Ti₅WNi₄ (space group P4/mmm) by MACE-MPA-0 (machine-learned potential) -> lowest zone-center optical phonon frequency (negative if imaginary) 49.11 1/cm
Al₅P₂As₃ (space group I4̄m2) by PBEsol -> lowest zone-center optical phonon frequency (negative if imaginary) 74.19 1/cm, mean high-frequency relative permittivity 9.070, long-wavelength refractive index n∞ averaged over polarisation directions 3.012